compound; space group; case; theory; displacement of Re from the lattice site [Å]
zinc-blende GaAs; F-43m, cubic; Re atom occupying a Ga lattice site (ReGa), uncharged; DFT-r2SCAN; 0.01